Computed values

| Crystal | Case | Functional | Remark | Result |
|---|---|---|---|---|
| CH2OH on Al-terminated D0₂₃-ZrAl3(110) | - | RPBE//rev-vdW-DF2 | the same calculation in rev-vdW-DF2 missed its lab check | E_f [CH4(g)/H2O(g)/H2(g) reference] 1.17 eV |
| CH3CHI* on Ru(0001) with C5H5 preadsorbed at 1.9 nm⁻² | simulation cell of 1.59 nm² in the surface plane | rev-vdW-DF2 | this method missed its lab check on clean surfaces; an adsorbed state may be short-lived | E_f [CH4(g)/HI(g)/H2(g) reference] 2.01 eV |